Computed values

At the HSE06-D3(BJ) on r2SCAN+rVV10 geometries level, a parallel bilayer of CdI2-type ZnBr2 on GaSe sliding from AbbA BcA to AbbA CaB stacking (sites lettered from the bottom, anions in capitals, strained to a common lattice) (remark: not checked against measurements) shows a change in the electrostatic potential jump, upper minus lower vacuum of 15.3 mV and a switchable 2D polarization (half the absolute change in out-of-plane dipole moment per unit area) of 0.068 pC/m.
According to HSE06-D3(BJ) on r2SCAN+rVV10 geometries, a bilayer of HfSSe (Se-Hf-S from the bottom) on SnS2 sliding from AbC AcB to AbC BaC stacking (sites lettered from the bottom, anions in capitals, strained to a common lattice) (remark: not checked against measurements) has a change in the electrostatic potential jump, upper minus lower vacuum of -78.4 mV and a switchable 2D polarization (half the absolute change in out-of-plane dipole moment per unit area) of 0.347 pC/m.
According to LDA, a bilayer of boron phosphide on MoSSe (S-Mo-Se from the bottom) sliding from AbA Bc to AbA Ca stacking (sites lettered from the bottom, anions in capitals, strained to a common lattice) (remark: not checked against measurements; only one of the two stackings is stable, so it can't switch) has a change in the electrostatic potential jump, upper minus lower vacuum of 34.0 mV and a switchable 2D polarization (half the absolute change in out-of-plane dipole moment per unit area) of 0.151 pC/m.
According to r2SCAN+rVV10, a parallel bilayer of H-WTe2 on SnS2 sliding from AbC AbA to AbC BcB stacking (sites lettered from the bottom, anions in capitals, strained to a common lattice) (remark: not checked against measurements; rough, as the gap is nearly or fully closed) has a change in the electrostatic potential jump, upper minus lower vacuum of 34.3 mV, a switchable 2D polarization (half the absolute change in out-of-plane dipole moment per unit area) of 0.152 pC/m, an interlayer binding energy (in AbC BcB stacking) of 19.08 meV/Å², a sliding barrier (out of AbC BcB stacking) of 24.28 meV per unit cell, a sliding barrier per area (out of AbC BcB stacking) of 2.170 meV/Å² and a sliding barrier (out of AbC AbA stacking) of 11.44 meV per unit cell.